{"formula": "MoP", "sg": "P-6m2", "case": "N hopping between interstitial positions, 1 bar N2 atmosphere, fastest transport direction, lying in the (001) plane, ideal dilute solution assumed, compound formation excluded", "xc": "r²SCAN+rVV10 + harmonic transition-state theory on rescaled r²SCAN geometries and vibrations", "remark": "not checked against measurements", "base-10 logarithm of the permeability in atoms per meter per second at 100 °C": -45.4, "base-10 logarithm of the permeability in atoms per meter per second at 400 °C": -17.1, "base-10 logarithm of the permeability in atoms per meter per second at 800 °C": -4.0}
{"formula": "ZrN", "sg": "Fm-3m", "case": "S hopping between interstitial positions, ground state S on a N site with the N atom pushed out, 1 bar each of H2S and H2, dilute limit, no compound formation", "xc": "RPBE + harmonic transition-state theory on rescaled r²SCAN geometries and vibrations", "remark": "not checked against measurements; the lowest interstitial has a host atom off its site, which may take a high barrier to reach; in the undisturbed crystal it would dissolve less, bind to vacancies much more strongly and perhaps move faster; the small cell strains the interstitial, raising its energy; the small cell strains the saddle, raising its energy; a lower path may have been missed", "base-10 logarithm of the permeability in atoms per meter per second at 100 °C": -94.3, "base-10 logarithm of the permeability in atoms per meter per second at 400 °C": -43.6, "base-10 logarithm of the permeability in atoms per meter per second at 800 °C": -19.9}
{"formula": "CoSi2", "sg": "Fm-3m", "case": "B hopping between interstitial positions, ground state B on a Co site with the Co atom pushed out, 1 bar each of B2H6 and H2, dilute limit, no compound formation", "xc": "PBEsol + harmonic transition-state theory on rescaled r²SCAN geometries and vibrations", "remark": "not checked against measurements; the lowest interstitial has a host atom off its site, which may take a high barrier to reach; in the undisturbed crystal it would dissolve less, bind to vacancies much more strongly and perhaps move faster; reaching this path from the most stable site may cost more; beyond the dilute limit, so only a formal value", "base-10 logarithm of the permeability in atoms per meter per second at 100 °C": -11.7, "base-10 logarithm of the permeability in atoms per meter per second at 400 °C": 6.2, "base-10 logarithm of the permeability in atoms per meter per second at 800 °C": 14.6}
{"formula": "NiSi2", "sg": "Fm-3m", "case": "F migration by the interstitial mechanism, under 1 bar of F2, as if the solution stayed dilute and no compound formed", "xc": "r²SCAN+rVV10 + harmonic transition-state theory on rescaled r²SCAN geometries and vibrations", "remark": "not checked against measurements", "base-10 logarithm of the permeability in atoms per meter per second at 800 °C": 15.7}
{"formula": "AlTiN2", "sg": "I4_1/amd", "case": "Cl hopping between interstitial positions, resting configuration: Cl substituting for N, displaced N atom pushed off its site, maximum-diffusivity direction within the (001) plane, P_Cl2 = 1 bar, dilute solution assumed, no compound formed", "xc": "PBEsol + harmonic transition-state theory on rescaled r²SCAN geometries and vibrations", "remark": "not checked against measurements; the small cell strains the interstitial, raising its energy; the small cell strains the saddle, raising its energy; a lower path may have been missed", "base-10 logarithm of the permeability in atoms per meter per second at 100 °C": -127.4, "base-10 logarithm of the permeability in atoms per meter per second at 400 °C": -63.1, "base-10 logarithm of the permeability in atoms per meter per second at 800 °C": -33.2}
{"formula": "Re", "sg": "P6_3/mmc", "case": "O hopping between interstitial positions, along the fastest direction [001], p(O2) = 1 bar, assuming a dilute solution and no compound formation", "xc": "PBEsol + harmonic transition-state theory on rescaled r²SCAN geometries and vibrations", "remark": "the same calculation in r2SCAN missed its lab check on diffusivities; reaching this path from the most stable site may cost more", "base-10 logarithm of the permeability in atoms per meter per second at 100 °C": 1.2, "base-10 logarithm of the permeability in atoms per meter per second at 400 °C": 8.5, "base-10 logarithm of the permeability in atoms per meter per second at 800 °C": 11.9}
{"formula": "Ta5N6", "sg": "P6_3/mcm", "case": "O hopping between interstitial positions, fastest direction: [001], at 1 bar H2O and 1 bar H2, dilute limit, compound formation neglected", "xc": "r²SCAN+rVV10 + harmonic transition-state theory on rescaled r²SCAN geometries and vibrations", "remark": "not checked against measurements; the real crystal is probably full of vacancies, unlike this ideal one; a lower path may have been missed", "base-10 logarithm of the permeability in atoms per meter per second at 100 °C": -46.0, "base-10 logarithm of the permeability in atoms per meter per second at 400 °C": -16.4, "base-10 logarithm of the permeability in atoms per meter per second at 800 °C": -2.5}
{"formula": "Pd", "sg": "Fm-3m", "case": "P migration by the interstitial mechanism, under 1 bar each of PH3 and H2, as if the solution stayed dilute and no compound formed", "xc": "r²SCAN+rVV10 + harmonic transition-state theory on rescaled r²SCAN geometries and vibrations", "remark": "not checked against measurements; run without spin, though r2SCAN would give the crystal moments; beyond the dilute limit, so only a formal value", "base-10 logarithm of the permeability in atoms per meter per second at 100 °C": 23.7, "base-10 logarithm of the permeability in atoms per meter per second at 400 °C": 23.7, "base-10 logarithm of the permeability in atoms per meter per second at 800 °C": 23.8}
{"formula": "AlV2C", "sg": "P6_3/mmc", "case": "Cl hopping between interstitial positions, along the fastest axis, parallel to the (001) plane, HCl and H2 partial pressures of 1 bar each, dilute-solution approximation, compound formation neglected", "xc": "r²SCAN + harmonic transition-state theory", "remark": "not checked against measurements; one saddle of the network is mostly a move of host atoms, with an assumed prefactor", "base-10 logarithm of the permeability in atoms per meter per second at 100 °C": -65.6, "base-10 logarithm of the permeability in atoms per meter per second at 400 °C": -28.9, "base-10 logarithm of the permeability in atoms per meter per second at 800 °C": -11.7}
{"formula": "ZrB2", "sg": "P6/mmm", "case": "C migration by the interstitial mechanism, on the way C takes a site of B and pushes that atom out, in the fastest direction, within the (001) plane, under 1 bar each of CH4 and H2, as if the solution stayed dilute and no compound formed", "xc": "r²SCAN + harmonic transition-state theory", "remark": "not checked against measurements", "base-10 logarithm of the permeability in atoms per meter per second at 100 °C": -63.4, "base-10 logarithm of the permeability in atoms per meter per second at 400 °C": -22.7, "base-10 logarithm of the permeability in atoms per meter per second at 800 °C": -3.5}
{"formula": "AlOs", "sg": "Pm-3m", "case": "P hopping between interstitial positions, PH3 and H2 partial pressures of 1 bar each, dilute-solution approximation, compound formation neglected", "xc": "RPBE + harmonic transition-state theory on rescaled r²SCAN geometries and vibrations", "remark": "not checked against measurements", "base-10 logarithm of the permeability in atoms per meter per second at 100 °C": -32.1, "base-10 logarithm of the permeability in atoms per meter per second at 400 °C": -7.4, "base-10 logarithm of the permeability in atoms per meter per second at 800 °C": 4.1}